Calculated properties

Crystal; Symmetry; Case; Theory; Result
RuNiZn2; P4/mmm; on the lattice of FeNiZn2; DFT-r2SCAN; lowest ω_opt(Γ) (< 0 if imaginary) 121.7 1/cm
PtGeSi; #44; -; DFT-r2SCAN; cell volume per atom 16.2 A^3/atom
LuScB4; #47; -; HISS; calculated energy band gap 0.00 eV
GdSnS; P4/nmm; -; PBEsol+SOC; magnetic moment 2.33 μB per atom
MgNi2Zn3; P6/mmm; -; PBEsol+DMFT; "largest long-lived d-shell local moment in the paramagnetic state 0.038 Bohr magnetons; largest instantaneous d-electron local moment 0.888 Bohr magnetons; quasiparticle mass renormalization 1.160"
YTeF; #186; -; PBEsol+D3(BJ); "c13 37.05 GPa; c33 154.7 GPa; c44 10.81 GPa; polycrystalline Poisson's ratio ν (Hill average) 0.351; longitudinal wave velocity of the polycrystalline aggregate 4.096 km s⁻¹; S-wave velocity of the polycrystalline material 1.964 km s⁻¹"
MoRh2Al; #123; -; DFT-HSE06; calculated energy band gap 0.00 eV
CuS; P63mc; -; DFT-PBEsol; average DOS within approximately ±0.4 eV of the Fermi level 0.756 states/eV per atom